Relaxed structures from a DFT study of Ce on Al's site in Al7BN8 (Cm)

They can include metastable forms and reference structures, such as a clean host or a free molecule. Learned potentials proposed many of the starting structures, and made any amorphous part.

A periodic cell (Al41B6CeN48, charge +1), relaxed in r2SCAN with forces of up to 0.23 eV/Å left:
96
Lattice="9.7657 0 0.0055 4.8829 -9.1373 0.0027 -0.0177 0 -10.5579" pbc="T T T"
Al 9.89 -9.134 -10.548
N 12.894 -6.086 -10.544
Al 4.864 -3.03 -10.544
N 8.017 -3.01 -10.535
Al 9.889 -3.036 -10.518
N 3.137 -0.006 -10.548
N 5.573 -7.625 -9.915
Al 7.455 -7.547 -9.819
N 10.339 -7.572 -9.672
Al 12.204 -7.569 -9.677
Al 2.484 -4.604 -9.651
Al 7.383 -4.512 -9.664
Al 7.355 -1.532 -9.65
N 10.369 -4.59 -9.636
N 5.495 -4.547 -9.636
Al 2.487 -1.472 -9.621
N 5.474 -1.534 -9.624
N 10.362 -1.457 -9.595
N 7.863 -7.338 -8.03
Al 9.745 -7.562 -7.9
Al 9.822 -4.586 -7.871
Al 4.946 -4.479 -7.864
Ce 5.17 -7.679 -7.812
N 12.653 -7.467 -7.813
N 3.04 -4.728 -7.814
N 7.923 -4.302 -7.816
Al 9.781 -1.679 -7.839
N 7.896 -1.591 -7.799
Al 4.952 -1.486 -7.848
N 3.045 -1.489 -7.732
N 10.337 -9.082 -7.006
Al 12.178 -9.112 -6.98
N 10.558 -6.085 -7.008
B 12.173 -6.098 -7.013
Al 7.45 -5.895 -6.976
Al 2.486 -3.158 -6.953
N 10.423 -3.135 -6.972
N 5.706 -2.977 -7.008
B 7.335 -3.004 -7.004
N 5.61 -5.84 -6.858
N 0.94 -0.404 -6.786
B 2.388 -0.552 -6.69
N 12.745 -6.11 -5.389
N 7.865 -3.039 -5.405
N 8.034 -6.092 -5.251
Al 9.758 -3.094 -5.259
Al 5.014 -3.036 -5.253
N 2.997 -0.115 -5.346
Al 4.887 -0.017 -5.265
N 8.003 -0.008 -5.271
Al 9.905 -6.105 -5.248
Al 4.865 -6.031 -5.2
N 3.134 -3.084 -5.238
Al 0.09 -0.101 -5.133
N 10.376 -7.658 -4.36
Al 12.252 -7.654 -4.36
N 5.498 -7.61 -4.419
Al 7.386 -7.603 -4.397
Al 7.381 -4.592 -4.364
Al 7.371 -1.507 -4.361
Al 2.492 -4.566 -4.343
N 5.506 -4.552 -4.324
N 10.39 -4.57 -4.34
Al 2.491 -1.645 -4.278
N 10.377 -1.634 -4.287
N 5.502 -1.501 -4.348
Al 4.979 -7.621 -2.604
Al 9.838 -7.607 -2.586
N 7.924 -7.503 -2.556
Al 9.849 -4.579 -2.573
Al 4.951 -4.519 -2.575
Al 4.974 -1.532 -2.566
N 12.824 -7.743 -2.532
N 7.935 -4.666 -2.546
N 3.043 -4.439 -2.504
N 3.058 -1.678 -2.483
Al 9.825 -1.556 -2.547
N 7.919 -1.393 -2.521
N 5.716 -6.06 -1.808
B 7.354 -6.032 -1.767
N 0.672 -0.022 -1.78
N 10.6 -9.131 -1.741
N 10.443 -6.097 -1.738
Al 12.277 -6.098 -1.714
N 10.601 -3.057 -1.701
B 2.464 -3.049 -1.693
N 5.552 -3.034 -1.69
Al 7.389 -3.039 -1.7
Al 2.511 -0.011 -1.721
B 7.34 0 -1.732
N 7.892 -6.009 -0.239
N 12.748 -9.127 -0.127
Al 5.015 -6.039 -0.072
N 2.983 -3.038 -0.086
Al 9.757 -0.021 -0.084
Al 9.779 -6.064 -0.036

A periodic cell (Al41B6CeN48, charge -1), relaxed in r2SCAN with forces of up to 0.30 eV/Å left:
96
Lattice="9.7657 0 0.0055 4.8829 -9.1373 0.0027 -0.0177 0 -10.5579" pbc="T T T"
N 12.894 -6.136 -10.512
Al 9.885 -3.059 -10.514
Al 4.877 -3.038 -10.53
N 8.01 -3.028 -10.52
N 3.141 -0.035 -10.539
Al 9.702 -0.023 -10.545
N 5.596 -7.638 -9.865
Al 7.434 -7.643 -9.681
N 10.313 -7.604 -9.663
Al 12.2 -7.668 -9.645
Al 2.489 -4.625 -9.637
N 5.479 -4.556 -9.617
N 10.374 -4.61 -9.626
Al 7.371 -4.53 -9.637
Al 2.485 -1.504 -9.627
N 5.507 -1.546 -9.628
Al 7.407 -1.501 -9.606
N 10.381 -1.522 -9.629
Al 9.799 -4.526 -7.857
Al 4.961 -1.501 -7.855
Al 9.749 -1.526 -7.86
N 7.886 -7.713 -7.793
Ce 4.884 -7.593 -7.782
Al 9.878 -7.596 -7.844
N 12.423 -7.339 -7.758
N 3.018 -4.66 -7.798
Al 4.942 -4.491 -7.826
N 7.913 -4.449 -7.809
N 3.072 -1.419 -7.789
N 7.85 -1.806 -7.734
Al 7.359 -0.045 -7.106
N 10.482 -6.005 -6.959
B 12.101 -6.037 -7.001
B 7.314 -3.078 -6.993
Al 2.47 -3.031 -6.974
N 5.679 -3.006 -6.988
N 10.4 -3.044 -6.992
N 5.513 -0.001 -6.987
Al 7.443 -6.048 -6.938
B 2.477 -0.127 -6.919
N 5.639 -5.822 -6.809
N 0.958 -0.245 -6.848
N 12.747 -6.067 -5.364
N 7.859 -3.078 -5.374
N 12.922 -9.136 -5.332
Al 9.757 -3.062 -5.273
N 3.025 -0.022 -5.341
Al 4.904 0 -5.266
N 8.024 -6.094 -5.194
Al 9.88 -6.077 -5.21
Al 4.881 -6.015 -5.171
N 3.125 -3.048 -5.243
Al 5.003 -3.031 -5.244
Al 0.145 -0.067 -5.188
N 5.497 -7.594 -4.367
Al 7.386 -7.597 -4.35
N 10.397 -7.636 -4.356
Al 12.275 -7.648 -4.401
N 5.512 -1.494 -4.351
Al 7.389 -1.498 -4.405
Al 7.37 -4.596 -4.33
Al 2.49 -4.531 -4.338
N 5.495 -4.533 -4.282
N 10.384 -4.538 -4.323
Al 2.498 -1.572 -4.334
N 10.384 -1.599 -4.301
N 12.813 -7.741 -2.562
Al 4.962 -7.639 -2.571
Al 9.842 -7.61 -2.582
Al 9.847 -4.582 -2.555
Al 4.961 -1.537 -2.579
Al 9.831 -1.543 -2.551
N 7.918 -1.417 -2.563
N 7.924 -7.499 -2.507
N 7.933 -4.69 -2.498
Al 4.948 -4.527 -2.54
N 3.039 -4.446 -2.49
N 3.047 -1.667 -2.502
N 5.711 -6.07 -1.773
N 5.692 -0.004 -1.765
B 7.333 -0.02 -1.764
B 7.351 -6.074 -1.718
N 10.439 -6.103 -1.715
Al 12.279 -6.12 -1.695
B 2.464 -3.059 -1.693
N 10.595 -3.061 -1.703
N 5.551 -3.03 -1.683
Al 7.391 -3.034 -1.688
N 0.65 -0.029 -1.729
Al 2.489 -0.015 -1.689
N 7.825 -0.017 -0.26
N 7.886 -6.064 -0.141
N 2.997 -3.063 -0.104
Al 5.031 -6.082 -0.031
Al 9.771 -6.09 -0.004
Al 5.022 -0.025 0.002

A periodic cell (Al41B6CeN48, charge -1, atomic moments summing to 1.3 μB), relaxed in r2SCAN with forces of up to 0.35 eV/Å left:
96
Lattice="9.7657 0 0.0055 4.8829 -9.1373 0.0027 -0.0177 0 -10.5579" pbc="T T T"
N 3.149 -0.04 -10.555
N 12.904 -6.121 -10.527
Al 9.892 -3.05 -10.52
Al 4.875 -3.038 -10.54
N 8.017 -3.033 -10.536
N 5.631 -7.635 -9.926
Al 7.457 -7.637 -9.704
N 10.305 -7.596 -9.684
Al 12.188 -7.626 -9.665
Al 2.496 -4.619 -9.643
N 5.484 -4.553 -9.631
N 10.381 -4.603 -9.635
Al 7.373 -4.53 -9.65
Al 2.487 -1.497 -9.634
N 5.511 -1.544 -9.64
Al 7.399 -1.527 -9.633
N 10.373 -1.499 -9.629
Al 9.893 -7.6 -7.853
Al 9.802 -4.536 -7.867
Al 4.964 -1.501 -7.866
N 7.894 -7.712 -7.809
Ce 4.897 -7.627 -7.827
N 12.384 -7.376 -7.783
N 3.024 -4.674 -7.808
Al 4.95 -4.501 -7.835
N 7.919 -4.431 -7.824
N 7.866 -1.756 -7.769
Al 9.777 -1.554 -7.845
N 3.078 -1.431 -7.804
Al 7.354 -0.026 -7.055
B 12.091 -6.064 -7.014
Al 7.443 -6.044 -6.952
N 10.479 -6.01 -6.966
B 7.317 -3.059 -7.014
N 10.411 -3.066 -6.994
Al 2.482 -3.045 -6.985
N 5.691 -2.999 -7.006
N 5.507 -0.01 -6.985
B 2.481 -0.138 -6.921
N 5.65 -5.815 -6.82
N 0.976 -0.278 -6.842
N 12.741 -6.075 -5.376
N 7.863 -3.068 -5.393
Al 9.761 -3.067 -5.279
N 3.132 -3.049 -5.255
Al 5.011 -3.034 -5.259
N 3.031 -0.023 -5.346
Al 4.904 -0.003 -5.266
N 8.039 -0.001 -5.307
N 8.03 -6.092 -5.207
Al 9.883 -6.079 -5.216
Al 4.881 -6.026 -5.205
Al 0.148 -0.066 -5.198
N 5.502 -7.594 -4.378
Al 7.389 -7.594 -4.363
N 10.401 -7.637 -4.359
Al 12.278 -7.645 -4.393
Al 7.368 -4.596 -4.353
Al 2.496 -4.534 -4.352
N 5.516 -1.499 -4.355
Al 7.391 -1.501 -4.398
N 5.494 -4.539 -4.3
N 10.39 -4.539 -4.332
Al 2.5 -1.573 -4.346
N 10.385 -1.604 -4.311
N 12.82 -7.741 -2.553
Al 4.972 -7.633 -2.587
Al 9.846 -7.607 -2.587
Al 9.851 -4.578 -2.567
Al 4.952 -4.524 -2.559
Al 4.965 -1.537 -2.586
Al 9.834 -1.547 -2.565
N 7.923 -1.413 -2.555
N 7.929 -7.494 -2.517
N 7.938 -4.684 -2.518
N 3.043 -4.442 -2.502
N 3.051 -1.666 -2.514
N 5.718 -6.062 -1.795
N 0.658 -0.031 -1.759
N 5.703 -0.003 -1.769
B 7.337 -0.015 -1.757
B 7.355 -6.07 -1.735
N 10.446 -6.097 -1.727
Al 12.284 -6.11 -1.706
B 2.467 -3.053 -1.704
N 10.6 -3.058 -1.71
N 5.553 -3.03 -1.691
Al 7.392 -3.039 -1.702
Al 2.495 -0.012 -1.704
N 7.896 -6.051 -0.159
N 7.835 -0.012 -0.224
Al 5.044 -6.076 -0.051
N 2.995 -3.057 -0.112
Al 9.774 -6.078 -0.019
Al 5.024 -0.024 -0.008
Al 9.741 -0.009 -0.028

A periodic cell (Al41B6CeN48, charge -3), relaxed in r2SCAN with forces of up to 0.27 eV/Å left:
96
Lattice="9.7657 0 0.0055 4.8829 -9.1373 0.0027 -0.0177 0 -10.5579" pbc="T T T"
N 7.983 -3.054 -10.525
Al 4.855 -3.049 -10.544
Al 9.861 -3.04 -10.515
N 3.094 -0.018 -10.524
Al 9.711 -0.01 -10.548
N 5.557 -7.63 -9.798
Al 12.167 -7.607 -9.769
N 10.29 -7.602 -9.721
Al 2.484 -4.608 -9.714
N 10.364 -4.602 -9.655
Al 7.413 -7.629 -9.648
N 5.473 -4.56 -9.618
Al 7.357 -4.55 -9.638
N 5.482 -1.554 -9.632
Al 7.371 -1.555 -9.612
Al 2.463 -1.488 -9.597
N 10.359 -1.508 -9.619
Al 9.934 -7.592 -7.878
N 12.36 -7.369 -7.912
N 3.01 -4.637 -7.889
Al 9.792 -4.507 -7.881
Al 4.962 -1.504 -7.85
N 7.911 -7.706 -7.789
Al 4.928 -4.511 -7.824
N 7.902 -4.463 -7.814
N 7.815 -1.839 -7.759
Al 9.711 -1.454 -7.848
N 3.078 -1.419 -7.773
Ce 4.817 -7.574 -7.687
B 12.098 -6.053 -7.094
Al 7.409 -0.056 -7.114
N 10.465 -5.997 -7.009
Al 2.47 -3.051 -6.975
B 7.301 -3.09 -7.007
N 5.666 -3.018 -6.989
N 10.392 -3.016 -7.014
N 5.545 -0.004 -7
Al 7.44 -6.061 -6.925
B 2.5 -0.124 -6.896
N 5.636 -5.815 -6.761
N 0.998 -0.222 -6.836
N 12.719 -6.099 -5.645
N 7.879 -3.071 -5.385
Al 9.827 -9.128 -5.267
N 12.93 -9.109 -5.316
Al 9.784 -3.072 -5.279
N 3.063 -0.036 -5.333
N 8.049 -6.097 -5.192
Al 9.914 -6.08 -5.231
N 3.124 -3.096 -5.235
Al 5.002 -3.036 -5.242
Al 0.157 -0.072 -5.184
Al 4.803 -6.016 -5.081
N 5.535 -7.621 -4.378
N 10.431 -7.629 -4.364
N 5.52 -1.495 -4.352
Al 7.399 -1.484 -4.397
Al 7.409 -7.605 -4.346
Al 12.344 -7.534 -4.347
Al 2.566 -4.667 -4.29
Al 7.388 -4.594 -4.334
N 5.536 -4.505 -4.287
N 10.421 -4.548 -4.342
Al 2.511 -1.597 -4.329
N 10.39 -1.605 -4.297
Al 4.863 -7.568 -2.614
Al 9.885 -7.618 -2.586
Al 4.853 -4.6 -2.577
Al 9.888 -4.564 -2.57
Al 4.947 -1.564 -2.578
N 12.741 -7.953 -2.467
N 7.954 -7.486 -2.505
N 7.963 -4.703 -2.503
N 3.035 -1.589 -2.501
N 7.909 -1.479 -2.548
Al 9.814 -1.511 -2.544
N 2.975 -4.229 -2.409
Al 12.354 -6.097 -1.912
N 5.755 -6.078 -1.754
N 5.508 -9.111 -1.734
Al 7.35 -9.103 -1.692
B 7.362 -6.078 -1.725
N 10.476 -6.094 -1.748
N 5.525 -3.077 -1.698
Al 7.366 -3.084 -1.703
B 2.449 -2.984 -1.68
N 10.559 -3.011 -1.692
B 7.322 -0.07 -1.732
N 5.664 -0.048 -1.742
N 7.824 -0.057 -0.17
N 7.89 -6.07 -0.131
Al 9.774 -6.08 -0.051
N 12.904 -6.106 -0.073
N 2.98 -3.004 -0.076
Al 5.02 -6.086 -0.036
Al 4.973 -0.038 -0.003

A periodic cell (Al41B6CeN48, charge -3, atomic moments summing to 1.4 μB), relaxed in r2SCAN with forces of up to 0.18 eV/Å left:
96
Lattice="9.7657 0 0.0055 4.8829 -9.1373 0.0027 -0.0177 0 -10.5579" pbc="T T T"
N 7.991 -9.135 -10.518
Al 4.85 -3.044 -10.538
N 7.987 -3.039 -10.523
Al 9.864 -3.029 -10.503
N 5.583 -7.615 -9.908
Al 7.426 -7.539 -9.757
N 10.329 -7.586 -9.731
Al 12.197 -7.576 -9.744
Al 2.489 -4.591 -9.708
N 10.363 -4.596 -9.654
N 5.499 -4.554 -9.635
Al 7.379 -4.55 -9.645
Al 7.346 -1.555 -9.622
Al 2.468 -1.46 -9.574
N 5.459 -1.543 -9.618
N 10.362 -1.486 -9.596
N 7.955 -7.327 -8.021
Al 9.802 -7.548 -7.925
N 12.481 -7.411 -7.902
N 3.054 -4.614 -7.923
Al 9.799 -4.549 -7.882
Ce 5.036 -7.666 -7.75
Al 4.938 -4.497 -7.846
N 7.908 -4.331 -7.81
N 7.821 -1.712 -7.771
Al 4.966 -1.479 -7.83
Al 9.727 -1.539 -7.825
N 3.071 -1.462 -7.702
B 12.101 -6.178 -7.062
N 10.381 -9.08 -7.009
Al 12.262 -9.106 -7.036
N 10.5 -6.042 -7.021
Al 7.426 -5.933 -6.966
Al 2.472 -3.146 -6.959
N 10.397 -3.08 -6.999
N 5.683 -2.982 -6.998
B 7.307 -3.017 -7.034
N 5.621 -5.775 -6.764
B 2.421 -0.526 -6.665
N 1.003 -0.393 -6.74
N 12.696 -6.127 -5.632
N 7.878 -3.05 -5.38
N 12.884 -9.114 -5.254
Al 9.776 -3.091 -5.266
Al 5.001 -3.048 -5.25
N 3.049 -0.124 -5.314
Al 4.939 -0.006 -5.269
N 8.042 -6.104 -5.229
Al 9.913 -6.098 -5.246
N 3.119 -3.132 -5.22
Al 4.794 -6.025 -5.127
Al 0.097 -0.098 -5.141
N 5.516 -7.631 -4.401
Al 7.391 -7.617 -4.381
N 10.404 -7.645 -4.36
Al 7.378 -4.598 -4.358
Al 7.38 -1.498 -4.365
Al 12.325 -7.527 -4.302
Al 2.557 -4.708 -4.273
N 10.413 -4.568 -4.343
N 5.521 -4.519 -4.296
Al 2.491 -1.666 -4.269
N 10.373 -1.633 -4.267
N 5.506 -1.509 -4.346
Al 4.875 -7.571 -2.614
Al 9.866 -7.616 -2.588
Al 4.853 -4.581 -2.585
Al 9.882 -4.565 -2.575
Al 4.948 -1.56 -2.568
N 7.942 -7.496 -2.537
N 7.956 -4.687 -2.539
N 3.041 -1.597 -2.476
N 7.9 -1.481 -2.527
Al 9.797 -1.531 -2.527
N 12.749 -7.956 -2.437
N 2.977 -4.222 -2.395
Al 12.35 -6.093 -1.908
N 5.511 -9.128 -1.755
N 5.745 -6.06 -1.788
N 10.474 -6.094 -1.761
B 7.367 -6.041 -1.761
Al 7.351 -9.105 -1.693
N 5.527 -3.07 -1.69
Al 7.366 -3.087 -1.701
B 2.455 -2.986 -1.659
N 10.557 -3.018 -1.676
B 7.316 -0.056 -1.717
N 5.672 -0.041 -1.737
N 7.909 -6.02 -0.234
Al 5.015 -6.062 -0.063
Al 9.791 -6.07 -0.063
N 12.904 -6.082 -0.074
N 2.975 -2.983 -0.06
N 7.833 -0.049 -0.118
Al 4.987 -0.017 0.002
Al 9.734 -0.001 -0.016

A periodic cell (Al41B6CeN48, charge -2, atomic moments summing to 0.9 μB), relaxed in r2SCAN with forces of up to 0.15 eV/Å left:
96
Lattice="9.7657 0 0.0055 4.8829 -9.1373 0.0027 -0.0177 0 -10.5579" pbc="T T T"
N 7.983 -9.133 -10.518
Al 4.847 -3.039 -10.538
N 7.984 -3.024 -10.521
Al 9.858 -3.025 -10.509
N 5.558 -7.618 -9.884
Al 12.188 -7.577 -9.755
Al 7.41 -7.535 -9.77
N 10.321 -7.581 -9.725
Al 2.482 -4.604 -9.712
N 10.358 -4.59 -9.658
Al 7.372 -4.533 -9.652
N 5.489 -4.552 -9.63
Al 2.461 -1.46 -9.584
N 5.459 -1.536 -9.613
Al 7.344 -1.54 -9.627
N 10.344 -1.463 -9.589
N 7.918 -7.297 -8.029
Al 9.768 -7.545 -7.931
N 12.525 -7.492 -7.915
N 3.045 -4.712 -7.899
Al 9.804 -4.581 -7.889
Al 4.955 -4.488 -7.843
N 7.918 -4.287 -7.814
Al 9.785 -1.65 -7.823
N 7.886 -1.591 -7.777
Al 4.934 -1.482 -7.838
Ce 5.058 -7.647 -7.712
N 3.04 -1.501 -7.706
B 12.15 -6.138 -7.104
N 10.312 -9.08 -7.002
Al 12.152 -9.084 -6.982
N 10.522 -6.065 -7.042
Al 7.439 -5.896 -6.96
N 10.42 -3.141 -6.982
N 5.703 -2.954 -7.005
B 7.339 -2.987 -7.005
Al 2.487 -3.201 -6.945
N 5.633 -5.769 -6.773
N 0.951 -0.435 -6.752
B 2.377 -0.569 -6.66
N 12.714 -6.137 -5.646
N 7.883 -3.029 -5.401
N 12.886 -9.111 -5.266
Al 9.934 -6.104 -5.26
Al 9.783 -3.106 -5.255
N 3.01 -0.135 -5.323
Al 4.898 -0.006 -5.253
N 8.058 -6.097 -5.235
N 3.136 -3.137 -5.218
Al 5.017 -3.041 -5.248
Al 4.798 -6.011 -5.115
Al 0.094 -0.108 -5.124
N 10.403 -7.65 -4.363
N 5.518 -7.63 -4.42
Al 7.39 -7.606 -4.383
Al 7.39 -4.593 -4.359
Al 7.377 -1.485 -4.357
Al 12.328 -7.521 -4.305
Al 2.571 -4.715 -4.269
N 10.423 -4.578 -4.342
N 5.539 -4.51 -4.299
Al 2.489 -1.681 -4.257
N 10.372 -1.646 -4.267
N 5.503 -1.499 -4.343
Al 4.88 -7.564 -2.628
Al 9.872 -7.615 -2.588
Al 4.859 -4.573 -2.588
Al 9.886 -4.565 -2.574
Al 4.952 -1.555 -2.56
N 7.945 -7.491 -2.543
N 7.96 -4.676 -2.541
N 3.042 -1.604 -2.466
N 7.901 -1.464 -2.517
Al 9.8 -1.534 -2.53
N 12.758 -7.943 -2.44
N 2.981 -4.23 -2.393
Al 12.347 -6.091 -1.9
N 5.522 -9.125 -1.777
N 5.741 -6.058 -1.789
N 10.472 -6.093 -1.76
B 7.362 -6.038 -1.761
Al 7.361 -9.1 -1.704
N 5.527 -3.066 -1.686
Al 7.365 -3.081 -1.701
B 2.454 -2.983 -1.657
N 10.563 -3.014 -1.674
B 7.33 -0.059 -1.708
N 5.678 -0.038 -1.728
N 7.897 -6.013 -0.233
Al 14.634 -9.127 -0.055
Al 5.009 -6.064 -0.065
Al 9.783 -6.069 -0.068
N 12.901 -6.085 -0.07
N 7.851 -0.041 -0.112
N 2.969 -2.987 -0.047
Al 4.982 -0.01 0.004

A periodic cell (Al41B6CeN48, atomic moments summing to 0.9 μB), relaxed in r2SCAN with forces of up to 0.43 eV/Å left:
96
Lattice="9.7657 0 0.0055 4.8829 -9.1373 0.0027 -0.0177 0 -10.5579" pbc="T T T"
N 12.891 -6.087 -10.549
Al 4.861 -3.033 -10.541
N 8.01 -3.014 -10.538
Al 9.884 -3.041 -10.517
N 3.136 -0.009 -10.548
N 5.587 -7.627 -9.951
Al 7.436 -7.546 -9.804
N 10.339 -7.575 -9.699
Al 12.197 -7.569 -9.679
Al 2.483 -4.608 -9.654
Al 7.377 -4.52 -9.662
Al 7.359 -1.529 -9.652
N 10.365 -4.598 -9.642
N 5.49 -4.546 -9.643
Al 2.481 -1.471 -9.619
N 5.476 -1.532 -9.63
N 10.364 -1.473 -9.608
N 7.921 -7.305 -8.049
Al 9.766 -7.551 -7.913
Al 9.806 -4.587 -7.876
Al 4.957 -4.487 -7.857
Al 4.947 -1.482 -7.855
Ce 5.121 -7.714 -7.798
N 12.564 -7.458 -7.82
N 3.043 -4.727 -7.827
N 7.919 -4.288 -7.822
Al 9.788 -1.665 -7.844
N 7.894 -1.584 -7.802
N 3.049 -1.497 -7.736
N 10.322 -9.086 -7.006
Al 12.161 -9.102 -6.988
N 10.546 -6.068 -7.002
B 12.147 -6.126 -7.044
Al 7.445 -5.9 -6.988
Al 2.48 -3.164 -6.965
N 10.416 -3.142 -6.983
N 5.704 -2.962 -7.015
B 7.331 -2.994 -7.019
N 5.633 -5.8 -6.833
N 0.953 -0.452 -6.758
B 2.381 -0.568 -6.686
N 12.749 -6.112 -5.381
N 7.862 -3.039 -5.408
Al 9.899 -6.103 -5.251
Al 9.757 -3.094 -5.27
Al 5.013 -3.037 -5.262
N 3.001 -0.121 -5.338
Al 4.883 -0.017 -5.268
N 8.002 -0.01 -5.279
N 8.035 -6.096 -5.25
Al 4.875 -6.022 -5.208
N 3.129 -3.084 -5.245
Al 0.095 -0.106 -5.139
N 10.38 -7.657 -4.365
Al 12.26 -7.654 -4.365
N 5.495 -7.612 -4.415
Al 7.381 -7.607 -4.403
Al 2.493 -4.57 -4.35
Al 7.374 -4.596 -4.376
N 5.502 -1.502 -4.35
Al 7.372 -1.505 -4.367
N 10.39 -4.569 -4.343
N 5.501 -4.541 -4.312
Al 2.483 -1.646 -4.279
N 10.369 -1.644 -4.28
Al 4.98 -7.624 -2.601
Al 9.835 -7.607 -2.593
N 7.922 -7.507 -2.559
N 7.934 -4.663 -2.555
Al 9.846 -4.58 -2.579
Al 4.947 -4.516 -2.571
Al 4.97 -1.534 -2.571
N 12.823 -7.743 -2.532
N 3.039 -4.437 -2.506
N 3.055 -1.678 -2.483
Al 9.819 -1.562 -2.545
N 7.914 -1.399 -2.523
N 5.712 -6.053 -1.817
B 7.35 -6.032 -1.77
N 0.665 -0.033 -1.786
N 10.595 -9.133 -1.748
N 10.441 -6.097 -1.746
Al 12.276 -6.098 -1.716
B 2.462 -3.05 -1.691
N 10.596 -3.063 -1.699
N 5.549 -3.031 -1.687
Al 7.385 -3.041 -1.704
Al 2.502 -0.009 -1.715
B 7.34 0 -1.728
N 7.888 -6.007 -0.25
N 12.745 -9.131 -0.14
Al 5.021 -6.057 -0.069
N 2.981 -3.039 -0.091
Al 9.765 -0.01 -0.073
Al 9.9 -9.135 0.003
Al 9.768 -6.069 -0.043

A periodic cell (Al41B6CeN48, charge +2, atomic moments summing to 0.7 μB), relaxed in r2SCAN with forces of up to 0.20 eV/Å left:
96
Lattice="9.7657 0 0.0055 4.8829 -9.1373 0.0027 -0.0177 0 -10.5579" pbc="T T T"
Al 4.862 -3.026 -10.553
N 8.012 -9.132 -10.54
N 12.895 -6.077 -10.548
N 8.02 -3.009 -10.538
Al 9.891 -3.031 -10.522
N 5.538 -7.62 -9.85
Al 7.436 -7.544 -9.808
N 10.328 -7.57 -9.665
Al 12.183 -7.561 -9.745
Al 2.481 -4.594 -9.658
Al 7.377 -4.506 -9.669
Al 7.355 -1.532 -9.661
N 10.369 -4.587 -9.638
N 5.491 -4.536 -9.643
Al 2.49 -1.468 -9.622
N 5.476 -1.531 -9.63
N 10.365 -1.45 -9.591
N 7.849 -7.365 -8.018
Al 9.724 -7.569 -7.9
Al 9.819 -4.582 -7.881
Al 4.952 -4.49 -7.874
Al 4.965 -1.499 -7.856
Ce 5.173 -7.741 -7.775
N 12.546 -7.427 -7.814
N 3.042 -4.718 -7.812
N 7.921 -4.314 -7.817
Al 9.785 -1.699 -7.846
N 7.907 -1.594 -7.808
N 3.06 -1.478 -7.727
N 10.348 -9.08 -7.014
N 10.564 -6.09 -7.011
B 12.174 -6.037 -6.987
Al 7.437 -5.907 -6.986
N 10.428 -3.142 -6.967
N 5.712 -2.991 -7.009
B 7.334 -3.024 -6.997
Al 7.292 -0.035 -6.954
N 5.582 -5.893 -6.895
Al 2.492 -3.148 -6.949
N 0.958 -0.405 -6.79
B 2.422 -0.555 -6.691
N 12.746 -6.098 -5.395
N 7.868 -3.041 -5.406
N 3.009 -0.115 -5.359
N 8.032 -6.095 -5.264
Al 9.761 -3.095 -5.254
Al 5.019 -3.041 -5.252
Al 4.897 -0.018 -5.259
N 8.021 -0.004 -5.274
Al 9.9 -6.106 -5.237
Al 4.867 -6.033 -5.202
N 3.14 -3.08 -5.238
Al 0.103 -0.106 -5.113
N 10.382 -7.657 -4.363
N 5.503 -7.61 -4.422
Al 7.392 -7.602 -4.394
Al 12.256 -7.648 -4.359
Al 7.386 -4.597 -4.363
N 5.512 -1.502 -4.353
Al 7.38 -1.51 -4.357
Al 2.493 -4.554 -4.336
N 5.511 -4.561 -4.331
N 10.392 -4.572 -4.341
Al 2.501 -1.643 -4.272
N 10.386 -1.636 -4.285
Al 4.979 -7.617 -2.599
Al 9.839 -7.603 -2.586
N 7.926 -7.5 -2.557
Al 9.849 -4.578 -2.571
Al 4.957 -4.52 -2.575
Al 4.977 -1.531 -2.57
N 12.824 -7.736 -2.536
N 7.936 -4.67 -2.546
N 3.049 -4.432 -2.504
N 3.061 -1.669 -2.48
Al 9.832 -1.552 -2.542
N 7.925 -1.389 -2.522
N 5.714 -6.062 -1.798
B 7.354 -6.035 -1.767
N 0.672 -0.014 -1.769
N 10.601 -9.128 -1.744
B 12.221 -9.135 -1.744
N 10.444 -6.095 -1.734
Al 12.278 -6.086 -1.724
N 10.603 -3.053 -1.701
B 2.465 -3.042 -1.693
N 5.555 -3.032 -1.696
Al 7.391 -3.038 -1.705
Al 2.512 -0.005 -1.72
N 7.881 -6.012 -0.23
N 12.747 -9.124 -0.129
Al 5.018 -6.035 -0.061
N 2.982 -3.03 -0.087
Al 9.753 -0.019 -0.08
Al 9.769 -6.055 -0.039
Al 5.016 0.001 0
